DFT results

The initial uptake of bis(ethylbenzene)molybdenum after the inhibitor 3-hexyne (100 Pa; a layer with a one-molecule gap in each cell wherever it stays) on bare TiN(100) versus amorphous Al2O3 with 7.2 OH per nm² (precursor at 10 Pa) was studied in transition-state theory on r²SCAN+rVV10 (no better than guessing on published processes) (remark: this method missed its lab check on sticking probabilities; first steps on ideal surfaces, not a film's selectivity; one patch of a glass that a learned potential made; the limits are for a further step that takes 1 s or no time; the slab has a lower form; this approach missed its lab check on selectivity; uptake on Al2O3 may be too low; uptake on TiN(100) is rough), where its lower limit of lg(r_TiN(100)/r_Al2O3) at 250 °C equals 0.0, its lower limit of lg(r_TiN(100)/r_Al2O3) at 350 °C equals 0.1, its upper estimate of the log10 relative uptake rate, TiN (100) versus Al2O3, at 250 °C equals 2.8 and its upper estimate of the log10 relative uptake rate, TiN (100) versus Al2O3, at 350 °C equals 4.7.